crystal, space group, theory, density of states within about 0.2 eV of the Fermi level [states/eV per atom]
TiNbAlN, #187, DFT (LDA), 0.458